{"compound": "Sn4Sr3Sb", "space_group": "I4/mcm, #140", "system": "La incorporated on the Sr sublattice (LaSr) (11-fold site), 1 in 12", "method": "HISS", "electronic density of states near the Fermi level (within about 0.4 eV) [states/eV per atom]": 0.354}
{"compound": "CuNi3(11-20)", "space_group": "R-3m, #166", "system": "7.4 Å film", "method": "HSE06", "electronic density of states near the Fermi level (within about 0.2 eV) [states/eV per atom]": 0.284, "spin polarization near the Fermi level [%]": -2.98, "highest spin moment of any atom [Bohr magnetons]": 1.075}
{"compound": "ordered Y3RhAl0.5In2.5Ge2", "space_group": "Amm2, #38", "method": "HSE06", "remark": "doubtful: it includes the strain energy of another functional's geometry", "formation energy referenced to the P-62m phases of Y3RhAl3Ge2 and Y3RhIn3Ge2 [meV per atom]": 1.440}
{"compound": "NiTi2(100)", "space_group": "I4/mcm, #140", "system": "11.9 Å film", "method": "HSEsol", "electronic density of states near the Fermi level (within about 0.2 eV) [states/eV per atom]": 1.001}
{"compound": "AuZr2Ge2(100)", "space_group": "P4/mbm, #127", "system": "13.6 Å film", "method": "LDA", "computed energy band gap [eV]": 0.00}
{"compound": "PdHf6Sb", "space_group": "Pm-3, #200", "method": "WC", "electronic density of states near the Fermi level (within about 0.4 eV) [states/eV per atom]": 0.958}
{"compound": "V6Ge2P", "space_group": "P31m, #157", "system": "neutral O interstitial (O_i), 27-atom cell", "method": "r2SCAN", "displacement d_max of the most displaced host atom [angstrom]": 0.249}
{"compound": "Al2Ba3Ge2", "space_group": "Immm, #71", "method": "PBEsol", "remark": "without LO-TO splitting", "ω_max(Γ) [cm-1]": 355}
{"compound": "RbCsO", "space_group": "R3m, #160", "method": "SevenNet-l3i5 (machine-learned potential)", "remark": "without LO-TO splitting", "ω_max(Γ) [cm-1]": 233}
{"compound": "Cs2PoAt6", "space_group": "Fm-3m, #225", "method": "PET-MAD-S 1.6 (machine-learned potential)", "longitudinal sound speed in the polycrystalline material [km/s]": 1.551, "S-wave velocity of the polycrystalline material [km/s]": 0.898, "Debye temperature from elastic wave velocities [K]": 79.14}
{"compound": "Nb3Ru", "space_group": "Cmcm", "system": "(110) surface, 10.4 Å film", "method": "mBEEF", "remark": "doubtful: it includes the strain energy of another functional's geometry", "surface energy per unit area [J/m2]": 2.86}
{"compound": "Ga6As5Sb", "space_group": "Pmm2, #25", "system": "neutral As vacancy (VAs) (site 2 of 3), 24-atom cell", "method": "RS-DDH", "remark": "doubtful", "total spin moment ms of the cell [Bohr magnetons]": 0.500, "highest spin moment of any atom [Bohr magnetons]": 0.063}